Computed values

## amorphous InGaZnO4, O atom (bonded to 1 In and 3 Zn; 3.66 Å from the defect) at an O vacancy holding two H (charge +2; as one H on metal and a hydroxyl; the missing O was bonded to 3 In and 1 Ga; nearest metals In at 2.1 Å, In at 2.2 Å, Ga at 2.3 Å, In at 2.4 Å and Ga at 3.4 Å)
DFT (r2SCAN) results
remark: such values missed their lab check; a learned potential made the glass
¹⁷O quadrupole coupling constant (C_Q): 3.25 MHz
EFG tensor asymmetry: 0.78